Within HSE06 on r2SCAN+rVV10 geometries, vacancy-compensated Sm-doped Pca2₁ ZrO2, Sm on 12.5% of cation sites and vacancies on 3.12% of O sites (unstressed, disorder represented by a single Zr28Sm4O62 quasirandom cell) (remark: not checked against measurements; a more distorted form of the stress-free polar phase is lower; 4f levels left out) is found to have a calculated VBM–CBM gap (counting any defect levels) of 5.05 eV.
The reaction O-H* + Mo(NtBu)2(NMe2)2 → O-Mo(NtBu)2(NMe2)* + HNMe2 (Mo(NtBu)2(NMe2)2 = bis(tert-butylimido)bis(dimethylamido)molybdenum) at a full inhibitor layer of aniline (bound by aniline + OH* → C6H6N* + H2O; 4.5 per nm²) on OH-terminated amorphous Al2O3 (7.2 OH nm⁻²) (1.11 nm² supercell, gas pressure 10 Pa) was studied in transition-state theory on r2SCAN+rVV10 (remark: not checked against measurements; a surface atom is drawn up, over an unknown barrier; crowded by its periodic images; from a constrained structure, not a true saddle; one patch of a glass that a learned potential made; the final products' energy is unknown; the slab has a lower form; with estimated vibrations), where its log10 of the net rate per site in s⁻¹ at 150 °C, ignoring competing reactions equals -120.3, its log10 of the net rate per site in s⁻¹ at 250 °C, ignoring competing reactions equals -98.4 and its log10 of the net rate per site in s⁻¹ at 350 °C, ignoring competing reactions equals -83.5.
Within rev-vdW-DF2//r2SCAN+rVV10, Zr(NMe2)4 adsorbed on amorphous SiO2 with 4.1 Si-CH3 per nm² (not dissociated, surface concentration 0.69E14 cm-2) (remark: not checked against measurements; one small patch, and a learned potential made the glass) is found to have an E_ads (negative for stable adsorption) of -0.76 eV.
Within LAK on r2SCAN geometries, a Ga atom (bonded to 5 O; 3.16 Å from the defect) at interstitial H (charge -1; as a hydroxyl; nearest metals Ga at 2.4 Å, Zn at 2.5 Å, Zn at 2.6 Å, Zn at 2.7 Å and Ga at 2.9 Å) in amorphous In-Ga-Zn oxide (In:Ga:Zn = 1:3:6) (remark: such values missed their lab check; a learned potential made the glass; metals trap two of the electrons, and in HSE06 such forms are almost never as stable as charge +1; includes a lasting rearrangement of the glass) is found to have a quadrupole interaction constant C_Q of the ⁷¹Ga nucleus of 17.1 MHz.